Task: estimate the TPSS result for AlB₄N₅ (I4̄) (under uniaxial strain of +3% in the [001] direction, other dimensions fixed).
Answer: mean electron mass 0.41 electron masses

Task: estimate the HSE06 result for V4AuAlSi2 (P-6m2).
Answer: lowest optical phonon at the zone centre (negative if imaginary) 90.22 cm⁻¹

Q: What does PBEsol give for MnZnF4 (Pnc2) (remark: not the ground state)?
A: The transverse speed of sound in a polycrystal is 2.446 km/s and the elastic Debye temperature is 357.9 K.

Task: estimate the Stillinger-Weber (force field) result for Hg₆S₂SeTe₃ (P3m1).
Answer: bulk modulus 49 GPa

Task: estimate the HSE06 result for YIr₂B₂ (Fddd).
Answer: theoretical band gap 0.00 eV

Task: estimate the PBEsol result for Rb2LaBiTe4 (P2/m) (at 1 GPa).
Answer: hole mass (harmonic mean over directions) 0.517 m_e, shear modulus (Hill average) 15.57 GPa, Young's modulus (Hill average) 40.14 GPa, Poisson's ratio (Hill average) 0.289 and longitudinal speed of sound in a polycrystal 3.036 km/s

Q: What does SevenNet-l3i5 (machine-learned potential) give for Ag₇Pb₃ (C2/m) (under 2.5 GPa pressure)?
A: The volume is 20.8 Å³ per atom.

Task: estimate the PET-OMat-S (machine-learned potential) result for RhCu₂Al₃ (P3̄m1).
Answer: elastic constant C44 46.04 GPa, Poisson's ratio (Hill average) 0.335, longitudinal speed of sound in a polycrystal 5.719 km/s, transverse speed of sound in a polycrystal 2.852 km/s and elastic Debye temperature 401.6 K

Task: estimate the mBEEF result for U₃Si₂C₂ (I4/mmm).
Answer: net moment 0.75 μB per atom

Q: What does MACE-MPA-0 (machine-learned potential) give for ZrTiSi (P4/nmm)?
A: The energy of formation is -0.49 eV per atom.

Q: What does HSE06 give for Co₃P₂O₈ (P1̄) (remark: doubtful: the cell isn't fully relaxed)?
A: The energy of formation is -2.07 eV per atom.

Task: estimate the rVV10 result for C₄H₄N₈ (P2₁/c) (remark: without LO-TO splitting).
Answer: top optical phonon 3220 cm⁻¹